Q: What does r²SCAN+rVV10 give for the Pt(111)/Ta₂O₅(111) interface (remark: this method failed a lab check: a work of adhesion's change between two substrates)?
A: The W_sep is 1.02 J/m², the metal–substrate work of adhesion W_a (not exceeding 2σ_metal) is 1.02 J/m² and the wetting angle is 121 °.

Q: What does r²SCAN+rVV10 with HSE06 band edges give for the MnAl(201) (P4/mmm)/CaMg₂Bi₂(101̄1) (P3̄m1) interface (remark: this method failed a lab check: a barrier's change between two metals on one substrate)?
A: The barrier height Φ_Bn is 0.470 eV.

Task: estimate the a dielectric-dependent hybrid + SOC result for Ca0.5Pb0.5HfO3/BaSnO3 on Ca0.5Pb0.5HfO3(001).
Answer: VBM of Ca₀.₅Pb₀.₅HfO₃ relative to BaSnO₃ 1.62 eV, theoretical energy gap of Ca₀.₅Pb₀.₅HfO₃ 4.39 eV and theoretical energy gap of BaSnO₃ 3.45 eV

Task: estimate the r²SCAN+rVV10 with HSE06 band edges result for TiO₂(110) (P4₂/mnm) on PdS(110) (P4₂/m).
Answer: VBM of TiO₂ relative to PdS -2.20 eV and CBM of TiO₂ relative to PdS 0.294 eV

Q: What does r²SCAN+rVV10 with HSE06 band edges give for the Mo(110)/BeAl₂O₄(100) interface?
A: The barrier height Φ_Bn is 4.30 eV.

Task: estimate the r²SCAN+rVV10 with HSE06 band edges result for the CuAl(001) (C2/m)/SnO(001) (P4/nmm) interface (remark: this method failed a lab check: a barrier's change between two metals on one substrate).
Answer: barrier height Φ_Bn -0.300 eV and barrier height Φ_Bp 0.543 eV

Task: estimate the r²SCAN+rVV10 result for Fm-3m K2SiF6(111) on P-3m1 HfS2(0001).
Answer: W_sep 0.208 J/m², shortest interfacial contact distance 3.15 Å and interface dipole -0.283 eV

Task: estimate the r²SCAN+rVV10 result for Ag(111) (Fm3̄m)/Cu₃NbS₄(110) (P4̄3m).
Answer: shortest interfacial contact distance 2.51 Å

Task: estimate the r²SCAN+rVV10 result for CaF₂(111) (Fm3̄m)/BN(0001) (P6₃/mmc).
Answer: W_sep 0.279 J/m², shortest interfacial contact distance 2.92 Å and interface dipole 0.312 eV

Task: estimate the r²SCAN+rVV10 result for NbBO₄(100) (I4₁/amd)/BaPdS₂(110) (Cmcm).
Answer: W_sep 0.518 J/m², shortest interfacial contact distance 2.81 Å and interface dipole 1.24 eV

Q: What does r²SCAN+rVV10 give for Pnma CaTiO3(100) on Fd-3m Si(110), fit 3?
A: The W_sep is 1.98 J/m², the shortest interfacial contact distance is 1.67 Å and the interface dipole is -0.611 eV.

Task: estimate the r²SCAN+rVV10 result for the Pt(111)/BeO(101̄0) interface (remark: this method failed a lab check: a work of adhesion's change between two substrates).
Answer: W_sep 0.870 J/m², metal–substrate work of adhesion W_a (not exceeding 2σ_metal) 0.868 J/m² and wetting angle 126 °

Q: What does r²SCAN+rVV10 give for P-31m Ta2N(0001) on P63/mmc InSe(0001)?
A: The shortest interfacial contact distance is 2.53 Å and the interface dipole is -0.264 eV.

Q: What does r²SCAN+rVV10 give for GaN(110) (F4̄3m)/RuSi(110) (P2₁3)?
A: The W_sep is 2.77 J/m², the shortest interfacial contact distance is 1.73 Å and the interface dipole is -1.25 eV.

Task: estimate the r²SCAN+rVV10 result for Nb₃B₄(001) (Immm)/AgAlTe₂(101) (I4̄2d).
Answer: shortest interfacial contact distance 2.34 Å and interface dipole -0.777 eV

Task: estimate the r²SCAN+rVV10 with HSE06 band edges result for BaNb₂O₆(010) (C222₁) on CuGaS₂(110) (I4̄2d).
Answer: VBM of BaNb₂O₆ relative to CuGaS₂ -3.32 eV and CBM of BaNb₂O₆ relative to CuGaS₂ -1.16 eV